Relaxed structures from a DFT study of the etch step (*O)SiF3 + CF3(g) → *O• + SiF3(CF3)(g) (CF3• breaking the last Si-O back bond, from the Si side; once the site has reacted with 1 HF) on amorphous SiO2 with 4.1 F per nm²

They can include metastable forms and reference structures, such as a clean host or a free molecule. Learned potentials proposed many of the starting structures, and made any amorphous part.

A slab (CF10H7O54Si29, net moment 1 μB), relaxed in r2SCAN+rVV10 with the first 34 atoms held:
101
Lattice="12.0481 0 0 -0.1842 12.0409 0 0 0 27.5" pbc="T T F"
H 6.495 8.504 6
H 1.397 2.37 6.221
H 5.891 4.253 6.189
H 11.44 11.547 6.235
O 0.269 11.591 6.618
O 0.771 2.226 6.933
O 8.161 3.645 7.092
H 10.633 4.226 7.212
Si 6.606 3.958 7.436
Si 6.571 8.685 7.449
Si 0.771 0.764 7.654
O 7.192 10.182 7.743
H 2.94 4.14 7.884
Si 9.444 3.98 8.027
O 5.941 2.668 8.148
O 7.549 7.546 8.092
O 5.076 8.57 8.086
O 2.237 0.405 8.21
O 6.488 5.182 8.481
O 9.145 0.083 8.704
O 11.695 0.874 8.784
O 9.067 5.368 8.81
O 3.884 10.753 8.875
O 9.703 2.679 8.951
Si 7.654 6.183 8.968
Si 7.948 10.878 9
Si 3.326 0.06 9.347
Si 10.2 1.178 9.301
Si 4.285 9.267 9.312
O 8.806 9.659 9.647
O 2.968 8.441 9.835
O 6.863 11.426 10.101
O 5.329 9.28 10.562
O 2.308 11.819 10.685
Si 3.017 4.299 9.328
O 2.998 5.892 9.482
O 4.468 1.166 9.663
Si 5.36 2.515 9.658
O 4.392 3.755 9.972
O 1.821 3.575 10.148
O 7.275 6.458 10.506
Si 2.831 7.029 10.585
O 6.535 2.621 10.784
O 10.354 1.091 10.903
Si 9.175 9.458 11.225
O 1.377 6.795 11.283
O 11.741 3.284 11.526
O 10.655 9.988 11.539
O 4.104 7.047 11.604
O 9.06 3.19 11.713
Si 1.306 3.308 11.661
O 9.001 7.932 11.685
Si 7.109 11.5 11.71
Si 10.465 2.376 11.892
Si 4.979 8.396 11.924
Si 7.632 2.458 11.958
Si 7.667 7.052 11.957
Si 1.993 0.276 12.136
O 7.96 0.88 12.066
O 8.14 10.341 12.096
O 1.941 1.911 12.221
O 0.319 11.775 12.362
O 6.404 7.929 12.522
O 1.696 4.578 12.629
F 4.635 4.206 12.736
Si 1.161 6.119 12.749
O 5.858 11.385 12.741
Si 11.393 10.59 12.841
O 4.034 9.275 12.894
O 8.067 5.92 13.029
O 2.745 11.612 13.255
O 10.713 1.871 13.397
O 11.717 6.091 13.425
O 0.183 9.344 13.445
O 7.167 2.877 13.463
H 7.376 5.514 13.561
O 1.94 7.191 13.707
O 10.349 11.29 13.884
C 4.442 4.57 13.989
Si 3.375 10.293 13.966
F 5.398 5.4 14.39
Si 1.159 8.465 14.396
F 8.956 8.636 14.436
Si 5.894 11.447 14.381
Si 10.273 0.745 14.46
Si 7.397 1.977 14.806
F 4.355 3.526 14.785
O 6.189 0.917 14.914
O 8.754 1.102 14.869
O 2.301 9.492 14.885
F 7.113 10.604 14.904
O 4.542 10.806 14.949
Si 11.479 6.353 15.026
O 9.923 6.441 15.409
O 0.183 7.733 15.476
F 7.396 6.99 15.634
Si 8.835 7.6 15.605
F 11.164 0.905 15.743
F 0.047 5.138 15.807
F 7.347 2.975 16.011
F 9.065 8.358 16.952

A slab (CF10H7O54Si29, net moment 1 μB), relaxed in r2SCAN+rVV10 with the first 34 atoms held:
101
Lattice="12.0481 0 0 -0.1842 12.0409 0 0 0 27.5" pbc="T T F"
H 6.495 8.504 6
H 1.397 2.37 6.221
H 5.891 4.253 6.189
H 11.44 11.547 6.235
O 0.269 11.591 6.618
O 0.771 2.226 6.933
O 8.161 3.645 7.092
H 10.633 4.226 7.212
Si 6.606 3.958 7.436
Si 6.571 8.685 7.449
Si 0.771 0.764 7.654
O 7.192 10.182 7.743
H 2.94 4.14 7.884
Si 9.444 3.98 8.027
O 5.941 2.668 8.148
O 7.549 7.546 8.092
O 5.076 8.57 8.086
O 2.237 0.405 8.21
O 6.488 5.182 8.481
O 9.145 0.083 8.704
O 11.695 0.874 8.784
O 9.067 5.368 8.81
O 3.884 10.753 8.875
O 9.703 2.679 8.951
Si 7.654 6.183 8.968
Si 7.948 10.878 9
Si 3.326 0.06 9.347
Si 10.2 1.178 9.301
Si 4.285 9.267 9.312
O 8.806 9.659 9.647
O 2.968 8.441 9.835
O 6.863 11.426 10.101
O 5.329 9.28 10.562
O 2.308 11.819 10.685
Si 3.021 4.297 9.329
O 3.01 5.891 9.474
O 4.468 1.166 9.661
Si 5.36 2.515 9.658
O 4.392 3.753 9.989
O 1.821 3.572 10.141
O 7.278 6.462 10.507
Si 2.833 7.026 10.578
O 6.544 2.618 10.773
O 10.361 1.096 10.903
Si 9.17 9.459 11.227
O 1.374 6.785 11.263
O 11.751 3.29 11.536
O 10.647 9.997 11.539
O 4.1 7.046 11.602
O 9.067 3.193 11.704
Si 1.319 3.311 11.66
O 9 7.935 11.701
Si 7.106 11.502 11.71
Si 10.473 2.382 11.891
Si 7.641 2.457 11.946
Si 4.976 8.394 11.923
Si 7.666 7.051 11.961
Si 1.99 0.276 12.135
O 7.966 0.88 12.063
O 8.131 10.339 12.098
O 1.946 1.91 12.217
O 0.314 11.781 12.364
O 6.4 7.924 12.521
O 1.731 4.581 12.615
Si 1.172 6.114 12.733
O 5.85 11.399 12.734
Si 11.382 10.602 12.842
O 4.033 9.28 12.888
O 8.069 5.915 13.029
O 2.74 11.611 13.255
O 10.708 1.877 13.399
O 7.165 2.895 13.441
H 7.383 5.383 13.443
O 11.733 6.064 13.414
O 0.164 9.356 13.456
O 1.933 7.211 13.676
O 10.33 11.3 13.88
F 5.206 5.237 14.047
Si 3.372 10.291 13.964
Si 1.15 8.468 14.387
Si 5.883 11.467 14.374
Si 10.255 0.755 14.459
F 8.727 8.464 14.515
Si 7.381 2 14.79
O 6.167 0.945 14.894
O 8.737 1.125 14.864
O 2.295 9.491 14.881
F 7.114 10.645 14.902
O 4.539 10.812 14.945
Si 11.509 6.321 15.018
C 4.637 5.745 15.138
F 4.579 7.06 15.067
F 3.447 5.217 15.331
O 9.954 6.352 15.404
O 0.182 7.719 15.463
F 11.139 0.906 15.748
F 7.393 6.625 15.714
Si 8.76 7.386 15.651
F 0.119 5.125 15.794
F 7.322 3.003 15.991
F 8.948 8.13 17.013

A slab (CF10H7O54Si29, net moment 1 μB), relaxed in r2SCAN+rVV10 with the first 34 atoms held:
101
Lattice="12.0481 0 0 -0.1842 12.0409 0 0 0 27.5" pbc="T T F"
H 6.495 8.504 6
H 1.397 2.37 6.221
H 5.891 4.253 6.189
H 11.44 11.547 6.235
O 0.269 11.591 6.618
O 0.771 2.226 6.933
O 8.161 3.645 7.092
H 10.633 4.226 7.212
Si 6.606 3.958 7.436
Si 6.571 8.685 7.449
Si 0.771 0.764 7.654
O 7.192 10.182 7.743
H 2.94 4.14 7.884
Si 9.444 3.98 8.027
O 5.941 2.668 8.148
O 7.549 7.546 8.092
O 5.076 8.57 8.086
O 2.237 0.405 8.21
O 6.488 5.182 8.481
O 9.145 0.083 8.704
O 11.695 0.874 8.784
O 9.067 5.368 8.81
O 3.884 10.753 8.875
O 9.703 2.679 8.951
Si 7.654 6.183 8.968
Si 7.948 10.878 9
Si 3.326 0.06 9.347
Si 10.2 1.178 9.301
Si 4.285 9.267 9.312
O 8.806 9.659 9.647
O 2.968 8.441 9.835
O 6.863 11.426 10.101
O 5.329 9.28 10.562
O 2.308 11.819 10.685
Si 3.019 4.297 9.328
O 3.001 5.891 9.472
O 4.467 1.167 9.661
Si 5.357 2.517 9.657
O 4.392 3.756 9.987
O 1.821 3.566 10.139
O 7.282 6.469 10.504
Si 2.831 7.026 10.577
O 6.539 2.621 10.775
O 10.356 1.095 10.902
Si 9.167 9.467 11.231
O 1.375 6.789 11.267
O 11.749 3.29 11.526
O 10.641 10.008 11.549
O 4.103 7.041 11.595
O 9.062 3.196 11.694
Si 1.316 3.308 11.658
O 8.999 7.946 11.72
Si 7.099 11.505 11.71
Si 10.468 2.386 11.884
Si 7.637 2.461 11.946
Si 4.977 8.389 11.922
Si 7.67 7.05 11.961
Si 1.99 0.273 12.136
O 7.957 0.884 12.069
O 8.124 10.343 12.101
O 1.943 1.908 12.217
O 0.314 11.78 12.369
O 6.397 7.911 12.523
O 1.727 4.579 12.612
Si 1.17 6.112 12.734
O 5.839 11.401 12.728
O 4.037 9.268 12.896
Si 11.38 10.606 12.854
O 8.091 5.9 13.007
O 2.74 11.602 13.252
O 10.699 1.886 13.392
O 7.169 2.911 13.442
H 7.437 5.31 13.393
O 11.724 6.059 13.402
O 0.152 9.351 13.465
O 1.925 7.202 13.688
O 10.335 11.312 13.896
Si 3.37 10.284 13.966
Si 1.139 8.461 14.395
Si 5.877 11.475 14.369
Si 10.254 0.772 14.463
F 8.489 8.315 14.67
Si 7.377 2.006 14.791
O 6.158 0.956 14.88
O 8.732 1.131 14.862
O 2.293 9.482 14.88
F 7.115 10.664 14.893
O 4.537 10.813 14.944
Si 11.499 6.299 15.008
O 9.947 6.292 15.398
O 0.164 7.698 15.461
F 7.355 6.22 15.646
F 11.144 0.97 15.74
Si 8.624 7.135 15.692
F 0.13 5.107 15.773
F 7.323 3.002 15.996
F 11.807 10.402 16.452
C 10.703 9.839 16.927
F 9.694 10.691 16.924
F 8.681 7.753 17.129
F 10.91 9.339 18.124

A slab (CF10H7O54Si29, net moment 1 μB), relaxed in r2SCAN+rVV10 with the first 34 atoms held:
101
Lattice="12.0481 0 0 -0.1842 12.0409 0 0 0 27.5" pbc="T T F"
H 6.495 8.504 6
H 1.397 2.37 6.221
H 5.891 4.253 6.189
H 11.44 11.547 6.235
O 0.269 11.591 6.618
O 0.771 2.226 6.933
O 8.161 3.645 7.092
H 10.633 4.226 7.212
Si 6.606 3.958 7.436
Si 6.571 8.685 7.449
Si 0.771 0.764 7.654
O 7.192 10.182 7.743
H 2.94 4.14 7.884
Si 9.444 3.98 8.027
O 5.941 2.668 8.148
O 7.549 7.546 8.092
O 5.076 8.57 8.086
O 2.237 0.405 8.21
O 6.488 5.182 8.481
O 9.145 0.083 8.704
O 11.695 0.874 8.784
O 9.067 5.368 8.81
O 3.884 10.753 8.875
O 9.703 2.679 8.951
Si 7.654 6.183 8.968
Si 7.948 10.878 9
Si 3.326 0.06 9.347
Si 10.2 1.178 9.301
Si 4.285 9.267 9.312
O 8.806 9.659 9.647
O 2.968 8.441 9.835
O 6.863 11.426 10.101
O 5.329 9.28 10.562
O 2.308 11.819 10.685
Si 3.019 4.297 9.327
O 3.001 5.891 9.471
O 4.467 1.167 9.661
Si 5.357 2.517 9.657
O 4.392 3.756 9.987
O 1.821 3.567 10.139
O 7.283 6.468 10.505
Si 2.831 7.026 10.577
O 6.539 2.622 10.774
O 10.355 1.095 10.902
Si 9.166 9.467 11.232
O 1.375 6.789 11.266
O 11.749 3.29 11.525
O 4.103 7.041 11.595
O 10.64 10.009 11.551
O 9.062 3.197 11.693
Si 1.316 3.308 11.658
O 8.998 7.946 11.721
Si 7.099 11.506 11.71
Si 10.469 2.386 11.883
Si 7.638 2.461 11.945
Si 4.977 8.388 11.921
Si 7.67 7.049 11.962
Si 1.99 0.273 12.136
O 7.957 0.884 12.069
O 8.123 10.343 12.101
O 1.943 1.908 12.217
O 0.313 11.781 12.368
O 6.397 7.91 12.522
O 1.726 4.579 12.612
Si 1.17 6.113 12.733
O 5.838 11.403 12.728
O 4.039 9.268 12.897
Si 11.38 10.607 12.856
O 8.092 5.901 13.008
O 2.739 11.601 13.252
O 10.699 1.888 13.391
O 7.169 2.914 13.44
H 7.445 5.29 13.373
O 11.724 6.061 13.401
O 0.153 9.353 13.466
O 1.925 7.203 13.687
O 10.335 11.314 13.898
Si 3.371 10.284 13.966
Si 1.14 8.462 14.395
Si 5.877 11.478 14.368
Si 10.253 0.775 14.464
F 8.465 8.306 14.665
Si 7.376 2.01 14.789
O 6.157 0.96 14.878
O 8.731 1.134 14.861
O 2.295 9.481 14.88
F 7.116 10.669 14.893
O 4.537 10.815 14.943
Si 11.497 6.301 15.007
O 9.945 6.298 15.394
O 0.166 7.699 15.461
F 11.142 0.974 15.741
F 7.355 6.204 15.654
Si 8.616 7.131 15.69
F 0.125 5.107 15.772
F 7.322 3.005 15.994
F 11.823 10.412 16.439
C 10.723 9.84 16.911
F 9.728 10.704 16.978
F 8.675 7.756 17.124
F 10.953 9.276 18.076

A slab (F4H7O54Si28, net moment 1 μB), relaxed in r2SCAN+rVV10 with the first 34 atoms held:
93
Lattice="12.0481 0 0 -0.1842 12.0409 0 0 0 27.5" pbc="T T F"
H 6.495 8.504 6
H 1.397 2.37 6.221
H 5.891 4.253 6.189
H 11.44 11.547 6.235
O 0.269 11.591 6.618
O 0.771 2.226 6.933
O 8.161 3.645 7.092
H 10.633 4.226 7.212
Si 6.606 3.958 7.436
Si 6.571 8.685 7.449
Si 0.771 0.764 7.654
O 7.192 10.182 7.743
H 2.94 4.14 7.884
Si 9.444 3.98 8.027
O 5.941 2.668 8.148
O 7.549 7.546 8.092
O 5.076 8.57 8.086
O 2.237 0.405 8.21
O 6.488 5.182 8.481
O 9.145 0.083 8.704
O 11.695 0.874 8.784
O 9.067 5.368 8.81
O 3.884 10.753 8.875
O 9.703 2.679 8.951
Si 7.654 6.183 8.968
Si 7.948 10.878 9
Si 3.326 0.06 9.347
Si 10.2 1.178 9.301
Si 4.285 9.267 9.312
O 8.806 9.659 9.647
O 2.968 8.441 9.835
O 6.863 11.426 10.101
O 5.329 9.28 10.562
O 2.308 11.819 10.685
Si 3.022 4.301 9.328
O 3.032 5.896 9.454
O 4.47 1.164 9.66
Si 5.36 2.513 9.659
O 4.388 3.748 9.99
O 1.816 3.603 10.156
O 7.301 6.445 10.52
Si 2.852 7.02 10.568
O 6.534 2.616 10.786
O 10.332 1.077 10.903
O 1.398 6.786 11.245
Si 9.177 9.472 11.219
O 11.733 3.25 11.513
O 10.651 10.027 11.502
O 4.124 7.032 11.587
O 9.052 3.179 11.723
Si 1.296 3.31 11.664
O 9.016 7.946 11.677
Si 7.096 11.49 11.711
Si 10.454 2.358 11.896
Si 4.984 8.384 11.921
Si 7.623 2.447 11.966
Si 7.694 7.062 11.964
Si 1.989 0.285 12.131
O 7.942 0.868 12.079
O 8.133 10.336 12.099
O 1.964 1.922 12.216
O 0.294 11.836 12.335
O 6.411 7.911 12.523
O 1.632 4.583 12.643
Si 1.102 6.127 12.701
O 5.833 11.362 12.725
Si 11.397 10.624 12.799
O 4.02 9.245 12.893
O 8.149 5.94 13.041
O 11.599 6.183 13.196
O 0.234 9.386 13.342
O 2.707 11.578 13.254
O 10.697 1.857 13.404
O 7.154 2.866 13.47
H 7.508 5.537 13.631
O 1.865 7.161 13.706
O 10.351 11.275 13.873
Si 3.343 10.258 13.964
Si 1.104 8.461 14.349
Si 5.869 11.415 14.367
Si 10.258 0.725 14.459
O 9.609 7.587 14.471
Si 10.986 6.714 14.618
Si 7.379 1.946 14.802
O 6.17 0.887 14.899
O 8.736 1.071 14.865
O 2.267 9.448 14.883
F 7.093 10.57 14.873
O 4.514 10.78 14.939
O -0.015 7.764 15.323
F 10.781 5.454 15.531
F 11.142 0.88 15.747
F 7.324 2.929 16.019

A slab (F4H7O54Si28, net moment 1 μB), relaxed in r2SCAN+rVV10 with the first 34 atoms held:
93
Lattice="12.0481 0 0 -0.1842 12.0409 0 0 0 27.5" pbc="T T F"
H 6.495 8.504 6
H 1.397 2.37 6.221
H 5.891 4.253 6.189
H 11.44 11.547 6.235
O 0.269 11.591 6.618
O 0.771 2.226 6.933
O 8.161 3.645 7.092
H 10.633 4.226 7.212
Si 6.606 3.958 7.436
Si 6.571 8.685 7.449
Si 0.771 0.764 7.654
O 7.192 10.182 7.743
H 2.94 4.14 7.884
Si 9.444 3.98 8.027
O 5.941 2.668 8.148
O 7.549 7.546 8.092
O 5.076 8.57 8.086
O 2.237 0.405 8.21
O 6.488 5.182 8.481
O 9.145 0.083 8.704
O 11.695 0.874 8.784
O 9.067 5.368 8.81
O 3.884 10.753 8.875
O 9.703 2.679 8.951
Si 7.654 6.183 8.968
Si 7.948 10.878 9
Si 3.326 0.06 9.347
Si 10.2 1.178 9.301
Si 4.285 9.267 9.312
O 8.806 9.659 9.647
O 2.968 8.441 9.835
O 6.863 11.426 10.101
O 5.329 9.28 10.562
O 2.308 11.819 10.685
Si 3.023 4.302 9.328
O 3.035 5.897 9.455
O 4.469 1.164 9.66
Si 5.36 2.513 9.66
O 4.389 3.748 9.99
O 1.818 3.606 10.159
O 7.298 6.439 10.521
Si 2.853 7.021 10.569
O 6.534 2.614 10.787
O 10.331 1.076 10.903
O 1.399 6.785 11.248
Si 9.178 9.471 11.219
O 11.733 3.248 11.51
O 10.652 10.024 11.504
O 4.124 7.033 11.588
O 9.052 3.179 11.721
Si 1.296 3.31 11.665
O 9.015 7.943 11.663
Si 7.097 11.489 11.711
Si 10.454 2.358 11.894
Si 4.985 8.386 11.921
Si 7.624 2.446 11.967
Si 7.693 7.063 11.96
Si 1.988 0.286 12.131
O 7.944 0.868 12.079
O 8.133 10.334 12.1
O 1.964 1.923 12.216
O 0.292 11.838 12.331
O 6.412 7.912 12.522
O 1.627 4.582 12.647
Si 1.101 6.128 12.705
O 5.835 11.363 12.726
Si 11.399 10.624 12.798
O 4.023 9.247 12.895
O 8.156 5.95 13.045
O 11.597 6.185 13.2
O 0.245 9.39 13.339
O 2.704 11.577 13.255
O 10.697 1.859 13.402
O 7.158 2.864 13.471
H 7.52 5.568 13.655
O 1.866 7.161 13.709
O 10.356 11.275 13.874
Si 3.344 10.259 13.965
Si 1.108 8.463 14.35
O 9.624 7.657 14.434
Si 5.872 11.415 14.368
Si 10.262 0.726 14.459
Si 10.971 6.741 14.606
Si 7.383 1.945 14.804
O 6.173 0.886 14.9
O 8.74 1.069 14.867
O 2.272 9.446 14.887
F 7.093 10.565 14.873
O 4.515 10.784 14.939
O -0.015 7.771 15.321
F 10.711 5.494 15.523
F 11.15 0.883 15.744
F 7.33 2.929 16.02

A slab (F4H7O54Si28, net moment 1 μB), relaxed in r2SCAN+rVV10 with the first 34 atoms held:
93
Lattice="12.0481 0 0 -0.1842 12.0409 0 0 0 27.5" pbc="T T F"
H 6.495 8.504 6
H 1.397 2.37 6.221
H 5.891 4.253 6.189
H 11.44 11.547 6.236
O 0.269 11.59 6.618
O 0.771 2.226 6.933
O 8.161 3.645 7.092
H 10.634 4.226 7.212
Si 6.606 3.958 7.436
Si 6.571 8.685 7.449
Si 0.771 0.764 7.654
O 7.192 10.182 7.744
H 2.94 4.14 7.884
Si 9.444 3.98 8.027
O 5.941 2.668 8.148
O 7.549 7.546 8.092
O 5.076 8.57 8.086
O 2.237 0.405 8.21
O 6.488 5.182 8.481
O 9.145 0.083 8.704
O 11.695 0.874 8.784
O 9.067 5.368 8.81
O 3.884 10.753 8.875
O 9.703 2.679 8.951
Si 7.654 6.183 8.968
Si 7.948 10.878 9
Si 3.326 0.06 9.346
Si 10.2 1.178 9.301
Si 4.285 9.267 9.312
O 8.806 9.659 9.647
O 2.968 8.441 9.835
O 6.863 11.426 10.101
O 5.329 9.28 10.562
O 2.308 11.819 10.685
Si 3.023 4.302 9.328
O 3.034 5.897 9.455
O 4.469 1.164 9.66
Si 5.36 2.513 9.66
O 4.389 3.748 9.99
O 1.818 3.606 10.158
O 7.297 6.44 10.52
Si 2.852 7.021 10.57
O 6.533 2.614 10.787
O 10.332 1.077 10.903
O 1.398 6.785 11.248
Si 9.178 9.471 11.219
O 11.734 3.249 11.509
O 10.652 10.025 11.504
O 4.124 7.033 11.588
O 9.052 3.179 11.719
Si 1.296 3.311 11.665
O 9.015 7.943 11.664
Si 7.098 11.489 11.711
Si 10.454 2.359 11.894
Si 4.986 8.385 11.921
Si 7.625 2.446 11.965
Si 7.695 7.06 11.961
Si 1.988 0.286 12.13
O 7.944 0.868 12.08
O 8.134 10.334 12.099
O 1.964 1.923 12.216
O 0.292 11.838 12.332
O 6.413 7.91 12.521
O 1.628 4.583 12.646
Si 1.1 6.129 12.705
O 5.835 11.364 12.725
Si 11.399 10.624 12.799
O 4.025 9.247 12.895
O 8.163 5.948 13.042
O 11.598 6.187 13.203
O 0.245 9.391 13.34
O 2.705 11.578 13.254
O 10.697 1.86 13.401
O 7.16 2.869 13.47
H 7.523 5.507 13.607
O 1.869 7.163 13.707
O 10.355 11.277 13.873
Si 3.346 10.26 13.964
O 9.629 7.667 14.438
Si 1.11 8.464 14.35
Si 5.872 11.417 14.366
Si 10.262 0.727 14.459
Si 10.972 6.745 14.608
Si 7.384 1.949 14.803
O 6.174 0.89 14.896
O 8.74 1.073 14.867
O 2.274 9.448 14.887
F 7.095 10.571 14.872
O 4.516 10.786 14.938
O -0.011 7.771 15.323
F 10.709 5.498 15.524
F 11.15 0.884 15.744
F 7.328 2.932 16.019

A slab (F4H7O54Si28, net moment 1 μB), relaxed in r2SCAN+rVV10 with the first 34 atoms held:
93
Lattice="12.0481 0 0 -0.1842 12.0409 0 0 0 27.5" pbc="T T F"
H 6.495 8.504 6
H 1.397 2.37 6.221
H 5.891 4.253 6.189
H 11.44 11.547 6.235
O 0.269 11.591 6.618
O 0.771 2.226 6.933
O 8.161 3.645 7.092
H 10.633 4.226 7.212
Si 6.606 3.958 7.436
Si 6.571 8.685 7.449
Si 0.771 0.764 7.654
O 7.192 10.182 7.743
H 2.94 4.14 7.884
Si 9.444 3.98 8.027
O 5.941 2.668 8.148
O 7.549 7.546 8.092
O 5.076 8.57 8.086
O 2.237 0.405 8.21
O 6.488 5.182 8.481
O 9.145 0.083 8.704
O 11.695 0.874 8.784
O 9.067 5.368 8.81
O 3.884 10.753 8.875
O 9.703 2.679 8.951
Si 7.654 6.183 8.968
Si 7.948 10.878 9
Si 3.326 0.06 9.347
Si 10.2 1.178 9.301
Si 4.285 9.267 9.312
O 8.806 9.659 9.647
O 2.968 8.441 9.835
O 6.863 11.426 10.101
O 5.329 9.28 10.562
O 2.308 11.819 10.685
Si 3.023 4.301 9.328
O 3.035 5.896 9.454
O 4.47 1.163 9.659
Si 5.361 2.513 9.66
O 4.389 3.747 9.99
O 1.816 3.606 10.158
O 7.302 6.438 10.522
Si 2.854 7.02 10.569
O 6.533 2.614 10.788
O 10.332 1.077 10.902
O 1.4 6.784 11.248
Si 9.178 9.472 11.218
O 11.733 3.248 11.512
O 10.652 10.027 11.501
O 4.125 7.033 11.587
O 9.05 3.179 11.724
Si 1.295 3.31 11.664
O 9.016 7.944 11.662
Si 7.098 11.489 11.711
Si 10.452 2.358 11.896
Si 4.984 8.386 11.921
Si 7.622 2.446 11.97
Si 7.693 7.065 11.961
Si 1.988 0.286 12.13
O 7.946 0.867 12.076
O 8.133 10.333 12.1
O 1.965 1.923 12.216
O 0.292 11.839 12.33
O 6.412 7.915 12.523
O 1.63 4.581 12.645
Si 1.101 6.126 12.703
O 5.836 11.363 12.727
Si 11.4 10.624 12.796
O 4.019 9.246 12.894
O 8.137 5.943 13.047
O 11.596 6.181 13.195
O 0.244 9.388 13.333
O 2.703 11.577 13.255
O 10.696 1.856 13.403
O 7.152 2.853 13.474
H 7.523 5.686 13.739
O 1.863 7.159 13.71
O 10.357 11.273 13.873
Si 3.34 10.257 13.964
Si 1.103 8.461 14.348
O 9.603 7.609 14.44
Si 5.871 11.408 14.369
Si 10.262 0.723 14.459
Si 10.972 6.727 14.606
Si 7.383 1.938 14.807
O 6.175 0.877 14.909
O 8.74 1.063 14.868
O 2.267 9.445 14.885
F 7.09 10.554 14.872
O 4.512 10.778 14.939
O -0.024 7.77 15.316
F 10.743 5.475 15.525
F 11.151 0.88 15.744
F 7.331 2.922 16.024
